Calculated properties

reaction W(CO)(NO)(g) + e⁻ → W(CO)(g) + NO⁺(g) + 2e⁻ | r²SCAN-D4//ωB97X-D3(BJ) (remark: not checked against measurements; a ground state's spin is unsure) | thermochemical threshold at 0 K: 13.42 eV
amorphous In-Ga-Zn oxide (In:Ga:Zn = 1:3:2), Ga atom (bonded to 4 O; to 5 O without the defect; 3.59 Å from the defect) at an O vacancy (charge 0; the missing O was bonded to 3 Ga; nearest metals Ga at 1.4 Å, Ga at 1.7 Å, Ga at 1.9 Å, Zn at 3.5 Å and Zn at 3.5 Å) | DFT (r2SCAN) (remark: not checked against measurements; a learned potential made the glass; with the core hole its sign may differ) | initial-state gallium 1s core-electron binding energy minus its mean value in the film without defects: -0.24 eV | initial-state contribution to the Ga 1s binding energy shift, referenced to the same atom with no defect present: -0.09 eV
Ge(111) surface covered with adsorbed chlorine, reaction SiCl2(g) + Cl* → SiCl3* (insertion in a surface bond) at a surface Ge atom, 1.25 nm² cell | rev-vdW-DF2//r²SCAN+rVV10 (remark: not checked against measurements) | transition-state energy relative to the adsorbed state: 0.46 eV | ΔE‡ measured from the infinitely separated reactants: 0.21 eV | reverse activation barrier Ea(rev): 1.56 eV | maximum uphill energy along the reaction pathway, from any state to any later one: 0.46 eV
bare Ru(0001) surface, (cyclopentadienyl)trimethoxohafnium adsorbed on a full inhibitor layer of (dimethylamino)trimethylsilane (bound by SiMe3(NMe2) → SiC5H14N* + ½ H2; 1.9 per nm²), less one molecule per cell,, 1.57 nm² cell | transition-state theory on rev-vdW-DF2//r²SCAN+rVV10 (remark: not checked against measurements; with estimated vibrations) | kB T² d ln k_des/dT for molecular desorption at 250 °C: 1.93 eV | log10[k_des,mol (s⁻¹)] at 150 °C: 0.0 | log10[k_des,mol (s⁻¹)] at 250 °C: 4.5 | log10[k_des,mol (s⁻¹)] at 350 °C: 7.4
Rh(C2H4)2Cp adsorbed on Rh(111) precovered with 5.7 NH per nm², 1.57 nm² cell | RPBE//rev-vdW-DF2 (remark: the same calculation in rev-vdW-DF2 missed its lab check on clean surfaces) | formation energy (against Rh(C2H4)2Cp(g)): 0.18 eV
anatase (titania), F–Mg defect pair (F(O)–Mg(Ti)), charge -1 | DFT (r2SCAN) | ⟨q_Bader⟩ over 3 Ti atoms at 3.9 Å from the defect centre: 2.32 e
the gas-phase reaction In(tBu)3 → InH(tBu)2 + Me2C=CH2 | transition-state theory on ωB97M-V//PBE0-D3(BJ) (remark: not checked against measurements) | log10 of the high-pressure-limit rate constant in s⁻¹ at 200 °C: -4.1 | log10 of the high-pressure-limit rate constant in s⁻¹ at 300 °C: -1.1 | log10 of the high-pressure-limit rate constant in s⁻¹ at 400 °C: 1.0
4H-carborundum, S substitutional on C (S(C)), in its lowest form at each charge | hybrid DFT (HSE06) (remark: not checked against measurements) | min eig(Pij), elastic dipole tensor, q = +1, EF − E_VBM = 0 (positive for expansion): 10.9 eV | median eigenvalue of Pij for q = +1 and EF = Ev (positive = lattice expansion): 15.7 eV | P_max(q = +1, EF = E_VBM), largest eigenvalue of the elastic dipole tensor (positive = expansion): 17.4 eV
free-standing monolayer 2H-WS₂ with N replacing S next to a vacancy of S in the opposite S plane | hybrid DFT (HSE06) (remark: such sites, shapes and spins missed their lab check) | μ_spin, net, at charge -1: 0.0 μB | nearest-neighbor N–W distance in charge state -1: 2.01 angstrom | net Bader charge of N in the -1 charge state: -1.33 e
heavily doped SiGe (F-43m) with 3.12% substitution of Si by B ([B] = 7.3×10²⁰ cm⁻³), ordered alloy, periodic array of neutral dopants, at the undoped r2SCAN lattice, no spin-orbit coupling | TASK on r²SCAN geometries (remark: the same calculation in HSE06 missed its lab check) | free-hole optical mass m_opt: 0.293 m0 | unscreened plasma frequency: 1.86 eV
Hf₀.₅Zr₀.₅O₂ in the tetragonal P42/nmc structure with Co replacing 9.38% of the cations, charge-balanced by vacancies on 4.69% of the O sites, stress-free, one quasi-random Zr15Hf14Co3O61 cell | HSE06 on r²SCAN+rVV10 geometries (remark: the same calculation in r2SCAN+rVV10 missed its lab check) | energy difference from the polar Pca2_1 phase, E − E(Pca2_1): -21.3 meV per formula unit
ruthenium monoaluminide (space group No. 221), [11̄1] step on the (110) surface, unreconstructed, one layer high, from the vicinal (3 2 -1) surface with terraces 6.1 Å wide | LDA on rescaled PBEsol geometries (remark: such dipoles came out smaller than the few measured ones) | step dipole moment per repeat unit (positive when it reduces the work function): 0.101 D
In(NMe2)3 adsorbed on α-cristobalite SiO2(101) with 4.9 single silanols per nm², coverage 0.61 per nm², reacted: InC6H20N3 (with H2 from the surface, on O) | r²SCAN+rVV10 (remark: this method missed its lab check; counts from the monomer, though the vapour can be largely dimers) | energy of reactive adsorption from the gas phase, negative for exothermic adsorption: -3.84 eV
a single F adatom on Al(111) | r²SCAN+rVV10 | shortest distance to an Al atom at the transition state of the lowest-barrier hop: 1.76 angstrom | perpendicular height at the transition state for the most favourable hop, referenced to the clean surface's highest atom: 1.53 angstrom | abs(ms) of the adatom from Hirshfeld partitioning, saddle point of the lowest-barrier hop: 0.00 μB
gaseous MoO(acac)2, name: bis(acetylacetonato)oxomolybdenum | B2GP-PLYP-D3(BJ)//ωB97X-D3(BJ) (remark: not checked against measurements; a ground state's spin is unsure) | adiabatic electron affinity (AEA): 0.48 eV | vertical detachment energy of the anion: 1.37 eV
free pair of neutral oxygen and tin atoms, lowest electronic state found, head-on collision, by centre-of-mass energy | scalar-relativistic MP2 (remark: not checked against measurements) | minimum internuclear distance at a collision energy of 1 eV: 1.411 angstrom | minimum internuclear distance at a collision energy of 3 eV: 1.374 angstrom | minimum internuclear distance at a collision energy of 10 eV: 1.282 angstrom | minimum internuclear distance at a collision energy of 30 eV: 1.136 angstrom | minimum internuclear distance at a collision energy of 100 eV: 0.905 angstrom | minimum internuclear distance at a collision energy of 300 eV: 0.678 angstrom